Calculated properties

compound; system; method; dipole moment [D]; lowest harmonic wavenumber [cm-1]
gaseous CdI2; from the crystal with space group P-3m1, 1 formula unit per primitive cell; rev-vdW-DF2; 0.00; 49